Calculated properties

With GGA-PBEsol, we obtain for rock-salt lithium chloride (+3% biaxial strain in the (110) plane) (remark: doubtful) a direction-averaged hole mass mh (harmonic mean) of 1.102 mₑ.

With LDA, we obtain for Ti2PtNiSi4 [Pm] a D(E) averaged from about 0.2 eV below to about 0.2 eV above EF of 0.324 states/eV per atom.

Calculations on CuInSn [Cm, monoclinic] with LDA yield a mean atomic volume of 20.2 Å³/atom.

With r²SCAN, we obtain for MnZrO3 [R3c] (remark: not the ground state; doubtful: it includes the strain energy of another functional's geometry) an E_f of -3.01 eV atom⁻¹.